a-InGaZnO4 (cooling rate 3 K/ps), O atom (bonded to 2 In and 2 Zn; 3.26 Å from the defect) at an O vacancy (charge +2; the missing O was bonded to 2 Ga and 2 Zn; nearest metals Ga at 2.1 Å, Zn at 2.2 Å, Zn at 2.3 Å, Ga at 2.3 Å and In at 3.4 Å) / r²SCAN (remark: such values missed their lab check; a learned potential made the glass; the sign means little, as η is near 1) / ¹⁷O C_Q: 2.06 MHz / quadrupolar asymmetry parameter ηQ: 0.95